DFT results

Task: estimate the r²SCAN-D4/SMD//B3LYP-D4 with 12 explicit outer waters result for the aqueous-phase ligand substitution [Ni(H2O)6]²⁺ + C9H6NO⁻ → [Ni(C9H6NO)(H2O)4]⁺ + 2 H2O (ligand, in any protonation state: 8-hydroxyquinolinate) (remark: the same calculation in ωB97M-V/SMD missed its lab check; the method's mean absolute error on like measurements is 1.9 log units).
Answer: log10 K_assoc at T = 25 °C 13.6

Task: estimate the r²SCAN+rVV10 result for initially bare amorphous InGaZnO4, after replacing 6.0 O per nm² by 2 Cl each (1.16 nm² cell) (remark: a rebuilt layer, which a real surface needn't reach; one patch of a glass that a learned potential made).
Answer: mean Bader charge before modification of surface Zn bonded to 2 Cl of the added atoms 1.29 e, mean Bader charge of surface Zn bonded to 2 added Cl, after modification 1.26 e, mean Zn–O back-bond length before modification, for back bonds that stay intact, surface Zn bonded to 2 of the added Cl 1.983 Å and mean Zn–O back-bond length after modification, intact back bonds of surface Zn bonded to 2 added Cl 1.926 Å

Q: What does RPBE ΔSCF on r²SCAN+rVV10 geometries give for a Si atom (in C2H6Si; bonded to 2 C, and to 3 W of the surface) of the adsorbed product of the step SiMe3* → SiMe2* + Me* (earlier: SiMe3(NMe2) dissociates at its bond to NMe2) on pristine W(110) (at a coverage of 0.88/nm²) (remark: its lab check passed, but had no case like this; the product may have lower forms)?
A: The Si 2p3/2 core-level binding energy relative to EF (calibrated against one experimental peak) is 99.40 eV.

Q: What does scalar-relativistic ωB97M-V give for an isolated pair of neutral Ag and W atoms (lowest electronic state found, head-on collision, by centre-of-mass energy) (remark: not checked against measurements)?
A: The distance of closest approach r0 at E = 300 eV is 0.962 Å, the distance of closest approach r0 at E = 1000 eV is 0.730 Å and the distance of closest approach r0 at E = 3000 eV is 0.537 Å.

Task: estimate the r²SCAN + spin-orbit coupling result for Pd5TlAs (P4/mmm) (r2SCAN structure).
Answer: specific Sharvin conductance, (001) plane 0.260 ×10¹⁵ S/m², specific Sharvin conductance, (100) plane 0.194 ×10¹⁵ S/m², specific Sharvin conductance, (110) plane 0.208 ×10¹⁵ S/m², specific Sharvin conductance, (101) plane 0.215 ×10¹⁵ S/m² and specific Sharvin conductance, (111) plane 0.214 ×10¹⁵ S/m²

Q: What does HSE give for vacant O site near the boundary between non-crystalline HfO2 and non-crystalline InGa3Zn2O8 (a-InGa3Zn2O8 side, 2.5 Å from interface 1, local coordination 2 Ga + 1 In, Fermi level at the valence band maximum of a-InGa3Zn2O8, O2 molecule reference) (remark: one site in one model; not checked against measurements)?
A: The defect formation energy E_f for q = 0 is 3.10 eV.

Q: What does DD-r²SCAN give for Ru on Zr's site in monoclinic ZrO2 (P21/c) (net spin 0 μB at charge -2 and 1 μB at charge -3) (remark: a lower electronic state was found; one charge is never the lowest (negative U); one vibration describes it poorly; such values missed their lab check)?
A: The dimensionless Huang–Rhys coupling constant S for the defect relaxing in charge state -2 from its charge -3 geometry is 84, the energy of the effective phonon mode at charge -2, 1D configuration coordinate for the -2/-3 transition is 27 meV and the energy of the effective phonon mode at charge -3, 1D configuration coordinate for the -2/-3 transition is 24 meV.

Task: estimate the r²SCAN result for La,Al-codoped polar orthorhombic (Pca2_1) Hf0.5Zr0.5O2 with La on 6.25% and Al on 6.25% of the cation sites and compensating vacancies on 3.12% of the O sites (no applied stress, Hf14Zr14La2Al2O62 quasirandom supercell (one configuration), homogeneous reversal via polar-spacer layer interchange) (remark: not checked against measurements; the polar phase is strongly distorted; includes an atom's hop to another site).
Answer: ferroelectric switching energy barrier 12.7 meV per formula unit, ΔE between final and initial polarization states, E_final − E_initial, with dopants kept on their original sites 3.6 meV per formula unit and spontaneous polarisation along c, taken as half the switched charge 38.1 μC/cm2

Q: What does rev-vdW-DF2 on r²SCAN+rVV10 geometries give for the reaction Al-O + CH3OH → Al-OCH3 + H-O of one molecule with one Al-O bond in Al2O3 in non-crystalline form (for the bond with the lowest-energy transition state found) (remark: barely checked against measurements; a learned potential made the glass; probably about 0.2 eV too low, to judge by coupled cluster on molecules; the search is unsure in glasses with a metal; the molecule may have easier ways to react; the attacked bond doesn't fully break; a higher saddle may lie on the way)?
A: The reaction barrier measured from the molecule's most stable state beside the bond is 0.03 eV.

Q: What does optB88-vdW//rev-vdW-DF2 give for atomic F adsorbed on Ni/Si-terminated NiSi(010) (axes b < a < c) (remark: the same calculation in rev-vdW-DF2 missed its lab check on binding energies)?
A: The ΔG_ads (harmonic approximation, 200 °C, 10 Pa) is -4.42 eV, the ΔG_ads (harmonic approximation, 300 °C, 10 Pa) is -4.21 eV and the ΔG_ads (harmonic approximation, 400 °C, 10 Pa) is -4.00 eV.

Q: What does HSE06-D3(BJ) on r²SCAN+rVV10 geometries give for AbA/BaB/AcA/CaC-stacked 4-layer WSe2 (site letters run upward through the stack, cations lowercase and anions uppercase) (remark: not checked against measurements)?
A: The electrostatic potential jump from the vacuum below to the vacuum above is -46.5 mV and the 2D polarization Pz (+z upward, normal to the layers) is -0.412 pC/m.

Task: estimate the DD-r²SCAN result for substitutional gold on the hafnium site in m-hafnium oxide (μ_tot(q = -3) = 0 μB, μ_tot(q = -4) = 1 μB) (remark: it has rearranged away from the named sites; one charge is never the lowest (negative U); from an extrapolated curve; such values missed their lab check).
Answer: reorganisation energy λ for q = -4, starting at the q = -3 equilibrium geometry 1.38 eV and dimensionless Huang–Rhys coupling constant S for the defect relaxing in charge state -4 from its charge -3 geometry 63

Q: What does r²SCAN+rVV10 give for a surface Si atom (bonded to 3 N, and to F of the adsorbate; 1.8 Å below the adsorbate-free surface's top heavy atom) beside reacted hexafluorobutadiene (split into C4F5 (on N) and F (on Si)) on amorphous Si3N4 with 4.3 NH2 and 4.3 NH per nm² (coverage 0.86 per nm²) (remark: one small patch, and a learned potential made the glass; the surface is metastable, as it has a lower form; other products may be lower)?
A: The minimum bond distance r_min(Si–N) is 1.72 Å, the d_max(Si–N) is 1.77 Å and the length of the Si-F bond to the adsorbed species is 1.60 Å.

Q: What does RPBE ΔSCF on r²SCAN+rVV10 geometries give for a C atom (bonded to 3 H and C; one of 4 alike) of gaseous tetrakis(ethylmethylamido)tin (Sn(NEtMe)4) (one molecule in free space)?
A: The C 1s binding energy (referenced to the vacuum level, calibrated to one measured line) is 290.01 eV and the C 1s chemical shift referenced to the carbon atom bonded to 4 H in the free CH4 molecule is -0.83 eV.

Q: What does HSE06 on r²SCAN geometries give for a Zn atom (bonded to 4 O; 3.99 Å from the defect) at an O vacancy holding one H (charge +1; as H on metal; the missing O was bonded to 1 In and 3 Zn; nearest metals Zn at 1.7 Å, In at 2.1 Å, Zn at 2.2 Å, Zn at 2.5 Å and Zn at 3.1 Å) in In-Zn-O in the amorphous phase (In:Zn at. ratio 1:3) (remark: such values missed their lab check; a learned potential made the glass)?
A: The ⁶⁷Zn NQCC (C_Q) is 27.7 MHz.

Task: estimate the r²SCAN+rVV10//rev-vdW-DF2 result for the reaction Al(EtCp)(CH3)2* → Al(CH3)2* + (EtCp)* on Al/Ni-terminated NiAl(110) (remark: this method puts whole depositions too far uphill).
Answer: reaction energy at infinite separation of the adsorbed species -0.30 eV

Q: What does PBEsol on r²SCAN+rVV10 geometries give for the layered Ruddlesden-Popper perovskite Sr3Hf2O7 (pseudomorphic (001) layer, in-plane strain εxx = εyy = -2%, C2/c, indexed on the ideal RP cell with b ≥ a) (remark: not checked against measurements)?
A: The a-axis Born effective charge averaged over the O atoms is -2.64 e, the average Born effective charge of O along the b axis is -2.64 e and the average Born effective charge of O along the c axis is -2.65 e.

Task: estimate the HISS result for H at an interstitial site in a-Ga2O3 (remark: a learned potential made the glass; not checked against measurements).
Answer: σ of ε(+1/-1) over sites 0.21 eV, σ of ε(+1/-1) over sites, after any downhill hop at each charge 0.19 eV and site-to-site standard deviation of the charge transition level ε(+1/-1) with the -1 state restricted to the hydride 0.23 eV

Q: What does LAK on r²SCAN geometries give for an In atom (bonded to 6 O at 2.09 to 2.47 Å) in amorphous In-Ga-Zn oxide (In:Ga:Zn = 10:1:1) (defect-free, quenched sample 2) (remark: such values missed their lab check, which had only other elements; a learned potential made the glass)?
A: The ¹¹⁵In quadrupole coupling C_Q (eQV_zz/h) is -180 MHz.

Task: estimate the rev-vdW-DF2 result for the reaction Rh(EtCp)(CO)2* → Rh(EtCp)(CO)* + CO* on Rh(111) (remark: this method missed its lab check; it probably has a faster way to split).
Answer: activation energy (Ea) relative to the adsorbed reactant state 0.04 eV and transition-state energy relative to the gas-phase reactant -3.33 eV

Q: What does r²SCAN+rVV10 give for an V(100) substrate with a pseudomorphic Hf coating (2 monolayers) (remark: the slab's magnetism may be an artefact)?
A: The work function is 4.30 eV, the shortest adlayer–V(substrate) interatomic distance, first adlayer is 2.92 Å, the abs(μ_spin) per atom (Hirshfeld, top layer) is 0.56 μB and the d-band center of the top layer relative to the Fermi level is 1.70 eV.

Q: What does r²SCAN+rVV10 give for tricarbonyl(trimethylenemethane)ruthenium adsorbed on a full inhibitor layer of acetic acid (bound by AcOH + OH* → C2H3O2* + H2O; 3.8 per nm²) on disordered RuO2 layer on Ru(0001), with 3.8 OH per nm² (a model of ruthenium's native oxide) (1.57 nm² cell) (remark: not checked against measurements; one patch of a glass that a learned potential made)?
A: The adsorption energy for molecular (undissociated) adsorption, negative if favourable is -0.87 eV.

Q: What does r²SCAN+rVV10 give for initially bare TiN(111), ending in Ti, after replacing 6.5 N per nm² by 3 Cl each (surface unit cell of 0.93 nm²) (remark: a rebuilt layer, which a real surface needn't reach; r2SCAN+rVV10's magnetism here may be an artefact; the slab may be too thin)?
A: The mean q_Bader(Ti) before modification, lifted surface Ti bonded to 4 added Cl atoms is 1.04 e, the mean Bader charge of lifted surface Ti bonded to 4 Cl from the added atoms, after modification is 1.74 e, the average length of the intact Ti–N back bonds before surface modification (lifted surface Ti bonded to 4 added Cl) is 2.059 Å and the mean interatomic distance r(Ti–N) in the modified structure for intact back bonds of outward-displaced surface Ti coordinated by 4 added Cl is 2.007 Å.

Q: What does r²SCAN+rVV10 give for polar orthorhombic (Pca21) HfO2 with Al on 6.25% of the cation sites and V on 6.25% of the cation sites (stress-free, one quasi-random Hf28Al2V2O64 cell)?
A: The average clamped static dielectric constant is 28.1, the static dielectric constant for E ∥ a (long axis), clamped cell is 20.0, the static dielectric constant along b at fixed strain is 30.1 and the clamped static relative permittivity along the polar axis c is 34.1.